WMoSe3Te (space group P3m1), neutral Se vacancy defect (site 3 of 3), 24 atoms per supercell, pure elements as reference by DFT-LDA (remark: doubtful: it includes the strain energy of another functional's geometry) -> defect formation energy 3.57 eV
ZrSi2-type HfSi2, neutral Hf-on-Si antisite defect (next to 6 Hf and 2 Si), silicon-rich, 30 atoms/cell by WC (remark: doubtful: it includes the strain energy of another functional's geometry) -> defect formation energy 3.21 eV
Mo2S2SeTe (space group P3m1), neutral Te self-interstitial, 24 atoms per supercell, pure elements as reference by PET-OMat-S (machine-learned potential) (remark: doubtful: it includes the strain energy of another functional's geometry) -> defect formation energy 3.67 eV
Ag2Al5 (space group R-3m), neutral Al vacancy defect (site 2 of 3), silver-rich, 28 atoms/cell by r2SCAN meta-GGA (remark: doubtful: it includes the strain energy of another functional's geometry) -> defect formation energy 0.74 eV
Ga5AlP2As4 (space group Pm), neutral As vacancy defect (site 2 of 4), 24 atoms per supercell, pure elements as reference by SevenNet-0+D3(BJ) (machine-learned potential) -> defect formation energy 2.70 eV
Al2PAs (space group Cm), neutral P vacancy defect (site 1 of 3), 36 atoms per supercell, pure elements as reference by r2SCAN meta-GGA (remark: doubtful) -> defect formation energy 4.76 eV
antifluorite Mg2Ge (space group Fm-3m), neutral Ge-on-Mg antisite defect, germanium-rich, 24 atoms/cell by revTPSS (remark: doubtful: it includes the strain energy of another functional's geometry) -> defect formation energy 0.69 eV
Cs4Au6S5 (space group P31m), neutral Cs vacancy defect (13-fold site), 30 atoms per supercell, pure elements as reference by r2SCAN+D3(BJ) (remark: doubtful: it includes the strain energy of another functional's geometry) -> defect formation energy 3.93 eV